{"formula": "post-perovskite MgGeO3", "sg": "Cmcm", "case": "Mn substituting for Mg, 1 in 6", "xc": "DFT-r2SCAN", "net spin magnetization integrated over the cell [μ_B]": 5, "largest atomic spin magnetic moment [μ_B]": 4.524}
{"formula": "cubic Ir4InSe8(001) surface", "sg": "F-43m", "case": "thickness t = 15.9 Å", "xc": "DFT-HSE06", "calculated energy band gap [eV]": 0.00}
{"formula": "rhombohedral Hf4TiV2N7", "sg": "R3m", "case": "niobium substitutional on hafnium (Nb_Hf) (site 4 of 4), 25% Nb-doped", "xc": "DFT-PBEsol", "remark": "not the ground state; doubtful", "density of states within about 0.4 eV of the Fermi energy [states/eV per atom]": 0.490}
{"formula": "tetragonal Fe2CoGe", "sg": "P4/mmm", "case": "neutral missing iron atom (VFe), cell size N_atoms = 32", "xc": "DFT-PBEsol", "mean radial displacement of the defect's first coordination shell (positive outward) [Å]": -0.033, "maximum host-atom displacement Δr_max [Å]": 0.072}
{"formula": "trigonal Mg2HfPt3(10-10) surface", "sg": "P-3m1", "case": "thickness t = 3.9 Å", "xc": "r2SCAN+D3(BJ)-ATM", "remark": "doubtful", "density of states within about 0.2 eV of the Fermi energy [states/eV per atom]": 0.231}
{"formula": "tetragonal Sc2CuAl", "sg": "P4/mmm", "case": "zirconium substitutional on scandium (ZrSc), 2.78% Zr-doped", "xc": "DFT-r2SCAN", "lattice parameter a [Å]": 3.241, "lattice parameter c [Å]": 6.937, "doped-site bond distance d_avg, averaged over the 13 nearest neighbours [Å]": 3.020, "change in average atomic volume [%]": -0.151}
{"formula": "tetragonal Fe3PtNi3", "sg": "I4mm", "case": "manganese substitutional on nickel (MnNi) (next to 8 Fe and 4 Ni), 1 out of 15", "xc": "DFT-r2SCAN", "density of states within about 0.4 eV of the Fermi energy [states/eV per atom]": 0.871, "spin polarisation of the electronic states near the Fermi level [%]": -61.78, "net spin magnetization integrated over the cell [μ_B]": 56.88, "largest atomic spin magnetic moment [μ_B]": 3.324}
{"formula": "chalcopyrite zinc tin phosphide", "sg": "I-42d", "case": "copper substitutional on tin (CuSn), 1 out of 8", "xc": "SevenNet-0+D3(BJ) (machine-learned potential)", "substitutional energy [eV]": 2.12}
{"formula": "MgY2Sc", "sg": "P4mm", "case": "(110) surface, 9.9 Å film", "xc": "HISS", "density of states within about 0.2 eV of the Fermi energy [states/eV per atom]": 0.995}
{"formula": "tetragonal ditungsten boride", "sg": "I4/mcm", "case": "niobium substitutional on tungsten (NbW), 1 out of 16", "xc": "SevenNet-l3i5 (machine-learned potential)", "substitutional energy [eV]": -0.62}
{"formula": "orthorhombic Ti5Ni6Al", "sg": "Immm", "xc": "vdW-DF2", "density of states within about 0.4 eV of the Fermi energy [states/eV per atom]": 1.139}
{"formula": "trigonal BaSn2Te3", "sg": "P-3m1", "xc": "mBEEF", "remark": "doubtful: it includes the strain energy of another functional's geometry", "enthalpy of formation [eV per atom]": -0.76}
{"formula": "tetragonal ordered Sr0.5Ca0.5Ag", "sg": "P4/mmm", "xc": "r2SCAN+D3(BJ)-ATM", "enthalpy of formation [eV per atom]": -0.25}
{"formula": "orthorhombic Sc2Pt4AlSi(010) surface", "sg": "Amm2", "case": "thickness t = 7.1 Å", "xc": "PET-OMat-S (machine-learned potential)", "surface formation energy [J m⁻²]": 1.66}
{"formula": "tetragonal Cs2TcBr4I2", "sg": "I4/mmm", "xc": "r2SCAN+SOC", "remark": "doubtful: a missing or small moment may come from starting with too little spin, or none", "density of states within about 0.4 eV of the Fermi energy [states/eV per atom]": 0.844}
{"formula": "VNi2Si3", "sg": "R3m", "xc": "AM05", "density of states within about 0.4 eV of the Fermi energy [states/eV per atom]": 0.528}